Rb₄Si₂GeCS₂ in #8, under uniaxial strain of +2.4% in the [100] direction, other dimensions fixed by GGA-PBE → average nearest-neighbor distance ⟨dNN⟩ 2.578 Å, smallest first-neighbour distance of silicon 1.816 Å, longest Si–X distance (X = first-shell neighbor) 1.816 Å
Mo₃Ga in #223, at the lattice parameters of Cr₃Ga by GGA-PBEsol → average nearest-neighbor distance ⟨dNN⟩ 2.334 Å, average nearest-neighbor distance at the 14-coordinate Mo site 2.635 Å
CuZr in Cm, +2% biaxial strain in the (010) plane, other dimensions held by GGA-PBEsol → average nearest-neighbor distance ⟨dNN⟩ 2.640 Å, smallest first-neighbour distance of zirconium 2.725 Å, longest Zr–X distance (X = first-shell neighbor) 3.408 Å
AuIn2Sn2Sb in R3m, +2.4% biaxial strain in the (0001) plane, other dimensions held by r²SCAN → average nearest-neighbor distance ⟨dNN⟩ 2.896 Å, smallest first-neighbour distance of tin 2.811 Å, longest Sn–X distance (X = first-shell neighbor) 3.569 Å
TaSn₂S₆ in #164, at the lattice parameters of TaSn₂Se₆ by PBE+D3(BJ) → average nearest-neighbor distance ⟨dNN⟩ 2.582 Å, average nearest-neighbor distance at the 3-coordinate S site 2.582 Å
NbFe6Ge6 in P6/mmm, +4.5% shear strain between [1-100] and [0001] by GGA-PBE → average nearest-neighbor distance ⟨dNN⟩ 2.486 Å, smallest first-neighbour distance of niobium 2.731 Å, longest Nb–X distance (X = first-shell neighbor) 3.303 Å
Cu2In2S3Se in C2, on the lattice of Cu2Ga2S3Se by GGA-PBEsol → average nearest-neighbor distance ⟨dNN⟩ 2.260 Å, average nearest-neighbor distance at the 4-coordinate In site 2.438 Å
SiMo4Ge7 in Pm, +1% biaxial strain in the (001) plane, other dimensions held by GGA-PBEsol → average nearest-neighbor distance ⟨dNN⟩ 2.580 Å, smallest first-neighbour distance of silicon 2.503 Å, longest Si–X distance (X = first-shell neighbor) 2.676 Å
Hg4SSeTe2 in R3m, on the lattice of Cd4SSeTe2 by GGA-PBE → average nearest-neighbor distance ⟨dNN⟩ 2.707 Å, average nearest-neighbor distance at the 4-coordinate Hg site 2.754 Å
Fe₂PbGeI₂, atomically thin sheet, at the lattice parameters of Al₂PbGeI₂ by GGA-PBE → average nearest-neighbor distance ⟨dNN⟩ 2.693 Å, separation of the outermost nuclei along the surface normal 7.380 Å, average nearest-neighbor distance at the 6-coordinate Fe site 2.756 Å
SnPtSe4, sheet, +1% biaxial strain in its plane by GGA-PBEsol → average nearest-neighbor distance ⟨dNN⟩ 2.546 Å, separation of the outermost nuclei along the surface normal 2.967 Å, smallest first-neighbour distance of platinum 2.512 Å, longest Pt–X distance (X = first-shell neighbor) 2.517 Å
InGaSSe, atomically thin sheet, +0.5% in-plane biaxial strain by r²SCAN → average nearest-neighbor distance ⟨dNN⟩ 2.455 Å, separation of the outermost nuclei along the surface normal 5.148 Å, smallest first-neighbour distance of sulfur 2.360 Å, longest S–X distance (X = first-shell neighbor) 2.564 Å
Hg2Ca2AsSb in P4mm, on the lattice of Na2Ca2AsSb by GGA-PBE → average nearest-neighbor distance ⟨dNN⟩ 2.962 Å, average distance from the Hg site to the atoms in its nearest-neighbour shell 2.948 Å
Si₂N₂O in #36, under uniaxial strain of +2% in the [001] direction, other dimensions fixed by GGA-PBEsol → average nearest-neighbor distance ⟨dNN⟩ 1.675 Å, smallest first-neighbour distance of nitrogen 1.736 Å, longest N–X distance (X = first-shell neighbor) 1.741 Å
In₂PSb in #160, under uniaxial strain of +1.5% in the [0001] direction, other dimensions fixed by r²SCAN → average nearest-neighbor distance ⟨dNN⟩ 2.648 Å, smallest first-neighbour distance of phosphorus 2.578 Å, longest P–X distance (X = first-shell neighbor) 2.660 Å
InScO₃ in #160, at the lattice parameters of InAlO₃ by GGA-PBEsol → average nearest-neighbor distance ⟨dNN⟩ 1.973 Å, average nearest-neighbor distance at the 5-coordinate Sc site 1.926 Å